Computed values

1. Ba15Cu32GeO32 in I-4m2: r2SCAN volume 16 Å³/atom